DFT results

Formula & Case & Theory & Bader partial charge of the reacting oxygen atom at the transition state [e] & Bader partial charge of the reacting hydrogen atom at the transition state [e] & Bader partial charge of the reacting aluminum atom at the transition state [e] & Bader partial charge of the reacting carbon atom at the transition state [e] \\
\hline
hydroxylated (101) surface of α-cristobalite SiO2, 4.9 OH nm⁻², all single silanols & reaction O-H* + AlEt3 → O-AlEt2* + C2H6 (first ligand exchange), 1.63 nm² simulation cell & r²SCAN+rVV10 & -1.56 & 0.53 & 2.40 & -0.64 \\